Simulation summary

[SCAN+rVV10] C8H9FN2O3 (P-1): computed Eg = 3.43 eV
[rev-vdW-DF2] Hf2Zr2NbS10 (P3m1, trigonal), at 2 GPa: computed Eg = 0.00 eV
[RS-DDH] C10HgMn2O10 (P-1, triclinic), +4.5% biaxial strain in the (010) plane: computed Eg = 5.01 eV
[WC] SnC2N4 (Pn-3m): computed Eg = 3.46 eV
[HISS] Ba2Ni2Sn (C2/c, monoclinic): computed Eg = 0.00 eV
[PBEsol+DMFT] MgInVCl6 (P312, trigonal): computed Eg = 0.00 eV
[GGA-PBEsol] Al4Fe2IrRh (P4/mmm, tetragonal), on the lattice of Ti4Fe2IrRh: computed Eg = 0.00 eV
[GGA-PBEsol] Zn2In2GaGe (P-1, triclinic), P-1 order with 67% unlike pairs: computed Eg = 0.00 eV
[r2SCAN+D4] C8H2F4O4 (C2/m, monoclinic), at 4.5 GPa: computed Eg = 4.22 eV
[HSE06 hybrid DFT] RbPbI3 (R-3c): computed Eg = 2.41 eV
[HSEsol] Ta4Pt3 (P6/mmm, hexagonal): computed Eg = 0.00 eV
[GGA-PBEsol] Co4AgNi (P-6m2, hexagonal): computed Eg = 0.00 eV